crystal & space group & theory & result \\
\hline
CaIr2SiGe & I4mm & PET-OMat-S (machine-learned potential) & elastic constant C44 64.98 GPa; Poisson's ratio (Hill average) 0.252; longitudinal speed of sound in a polycrystal 4.781 km/s; transverse speed of sound in a polycrystal 2.752 km/s; elastic Debye temperature 349.6 K \\
HfNb$_{3}$P$_{2}$ & #107 & PET-OMAD-S (machine-learned potential) & elastic constant C44 72.37 GPa; Poisson's ratio (Hill average) 0.400 \\